First-principles data

r²SCAN on r²SCAN+rVV10 geometries run on α-cristobalite SiO2(101) with 4.9 single silanols per nm², C atom (in C10H10O3Sc; bonded to H and 2 C; C-C 1.35 to 1.47 Å) of the adsorbed product of the step O-Sc(C5H5)2* + O3 → O-Sc(C5H5)(C5H5O3)* (earlier: ScCp3 binds at O-H and loses Cp as CpH), coverage 0.61 per nm² (remark: the product may have lower forms) finished: Bader charge of C (ground state) = -0.15 e, Bader charge of C (with the core hole, counting its charge) = -1.20 e, adsorbate's gain of Bader electrons with the core hole (which overstates the charge transfer) = 0.10
r²SCAN-D4/SMD//B3LYP-D4 run on SiH2(GeH3)–GeH3 + H2O (aqueous Si–Ge cleavage, SiGe cluster model), 2 further explicit waters, in pure water, direct path with no adduct (remark: this method missed its lab check) finished: Gibbs energy of the reactant complex relative to the separated reactants (25 °C) = 19.4 kJ/mol, Gibbs energy of the intermediate relative to the separated reactants (with the bond broken and a new group on the center, 25 °C) = 96.9 kJ/mol, Gibbs energy of the product complex relative to the separated reactants (25 °C) = -27.8 kJ/mol
ωB97M-V/SMD//B3LYP-D4 run on aqueous cleavage of the Ge-O bond of Ge(GeH3)(OH)2-OGeH3 (a cluster model of germanium's native oxide) by F⁻, 3 further explicit waters, etchant at 1 mol/L, associative path (remark: this method missed its lab check) finished: Gibbs energy barrier at 25 °C (largest rise from the reactants or any minimum reached first) = 76.8 kJ/mol, log10 of the Eyring rate per bond in s⁻¹ (25 °C, 1 mol/L of etchant) = -0.7, log10 of the second-order Eyring rate constant per bond in L mol⁻¹ s⁻¹ (25 °C, dilute limit) = -0.7
r2SCAN meta-GGA run on Si2N2O in Cmc21, Cu on Si's site, net spin 2 μB at charge -1 and 1 μB at charge -2 (remark: such energies were too low in their lab check) finished: vertical emission energy if radiative (electron capture at charge -1) = 2.56 eV, vertical photoionization energy (electron release from charge -2) = 3.85 eV, vertical emission energy if radiative (hole capture at charge -2) = 1.78 eV, vertical photoionization energy (hole release from charge -1) = 3.07 eV
transition-state theory on r²SCAN+rVV10 run on a single Mn adatom on diamond(111), with one H on each top C atom (remark: this method missed its lab check on barriers; the search for paths was incomplete; a saddle lies slightly off the traced path; the prefactor is assumed, and may be tenfold off; only a scale, as the barrier is under 3 kT) finished: rate per path of hopping in the easiest direction (25 °C) = 5.5e+12 s⁻¹, rate per path of hopping in the easiest direction (100 °C) = 7.1e+12 s⁻¹, rate per path of hopping in the easiest direction (250 °C) = 1e+13 s⁻¹, rate per path of hopping in the easiest direction (400 °C) = 1.3e+13 s⁻¹
binary-encounter-Bethe (BEB) theory on Hartree-Fock orbitals with an ωB97M-V threshold run on gaseous ReOF3, name: trifluorooxorhenium (remark: not checked against measurements) finished: total electron-impact ionization cross section at 12 eV = 0.0485 Å²
r2SCAN meta-GGA run on amorphous indium gallium zinc oxide with an atomic ratio of In:Ga:Zn = 1:2:1, Ga atom (bonded to 4 O; 2.55 Å from the defect) at interstitial H (charge -1; as H on metal; nearest metals Zn at 1.7 Å, Ga at 1.9 Å, Zn at 2.4 Å, Ga at 2.5 Å and In at 3.4 Å) (remark: not checked against measurements; a learned potential made the glass; usually not the lowest form at this charge; without the cell's charged background, about 0.2 eV higher per unit of positive charge; with the core hole its sign may differ) finished: initial-state Ga 1s binding-energy shift (relative to its element's mean in the defect-free film) = -0.02 eV, initial-state Ga 1s binding-energy shift (relative to the same atom without the defect) = 0.08 eV
transition-state theory on r²SCAN+rVV10 run on isolated Au adatom on Ag(111) under 3% biaxial tensile strain (remark: not checked against measurements; only a scale, as the barrier is under 3 kT) finished: rate per path of hopping in the easiest direction (100 °C) = 8.4e+10 s⁻¹, rate per path of hopping in the easiest direction (250 °C) = 1.8e+11 s⁻¹, rate per path of hopping in the easiest direction (400 °C) = 2.8e+11 s⁻¹
one-shot HSE06 on r²SCAN+rVV10 orbitals and geometries run on a free-standing (100) film of 8 cation layers cut from tetragonal (P42/nmc) Hf0.5Zr0.5O2, indexed on a 3.6 × 3.6 × 5.2 Å cell, Hf and Zr in alternate planes, with 3 HCl taken up on each face per 37 Å² cell (remark: this method missed its lab check; some molecules are loosely bound and turn easily; sensitive to the arrangement of H; the k-mesh can miss a band edge) finished: ionisation energy (from the bulk band edge, mean of both faces) = 9.20 eV
rev-vdW-DF2 run on bis(dimethylamino)dimethylsilane adsorbed on clean platinum(111), coverage 0.94 per nm², intact (remark: the same calculation in r2SCAN+rVV10 missed its lab check) finished: adsorption energy (negative if bound) = -1.64 eV
DFT-LDA run on Hf0.5Zr0.5O2:Sr,W (3.12 and 3.12 cat%, respectively) in the monoclinic P21/c phase, stress-free, one quasi-random Hf15Zr15SrWO64 cell (remark: not checked against measurements) finished: shortest edge of the pseudocubic cell = 5.078 Å, middle edge of the pseudocubic cell = 5.174 Å, longest edge of the pseudocubic cell = 5.220 Å
HSE06 on r²SCAN geometries run on amorphous indium-gallium oxide (2:1 In:Ga), O atom (bonded to 2 In and 2 Ga; 3.70 Å from the defect) at an O vacancy (charge +2; the missing O was bonded to 3 In and 1 Ga; nearest metals Ga at 1.8 Å, In at 2.1 Å, In at 2.1 Å, In at 2.6 Å and Ga at 3.8 Å) (remark: such values missed their lab check; a learned potential made the glass; includes a lasting rearrangement of the glass) finished: quadrupole coupling C_Q of ¹⁷O = -1.47 MHz